{"formula": "hexagonal K3Cs3Te4Se2", "sg": "P-62m, hexagonal", "xc": "r2SCAN+rVV10", "theoretical band gap [eV]": 0.60}
{"formula": "triclinic C28H32N2Si2", "sg": "P-1, triclinic", "xc": "r2SCAN+rVV10", "theoretical band gap [eV]": 2.51}
{"formula": "monoclinic CrBaF6", "sg": "C2/m, monoclinic", "xc": "hybrid DFT (HSE06)", "theoretical band gap [eV]": 3.08}
{"formula": "triclinic C18H10Cl2N2O2", "sg": "P-1, triclinic", "xc": "hybrid DFT (HSE06)", "theoretical band gap [eV]": 1.77}